crystal; symmetry; method; remark; ΔH_mix relative to RhCu (P-6m2) and RhPd (P-6m2) [meV atom⁻¹]
Rh3CuPd2; P-62m; DFT-LDA; doubtful: it includes the strain energy of another functional's geometry; 4.545